DFT results

tungsten oxide (WO₃) [#14], tungsten-site hafnium by r2SCAN (remark: this charge state isn't settled) → on-site magnetic moment of Hf in the +1 charge state, integrated over the PAW sphere -0.02 μ_B